Simulation summary

Crystal & Symmetry & Case & Method & VBM depth below vacuum [eV] \\
\hline
BaWN$_{3}$ & C2/m & (010) surface plane, 5.8-Å-thick slab & vdW-DF-cx & 2.3 \\